## W in Im-3m, No. 229, (1 1 0)-oriented surface, 9.0 Å film
PW91 results
electronic DOS in a window of about ±0.2 eV centered on the Fermi energy: 0.701 states/eV per atom

## LaC2, (001) slab, about 13 Å thick
DFT (PBE) results
electronic DOS in a window of about ±0.2 eV centered on the Fermi energy: 0.332 states/eV per atom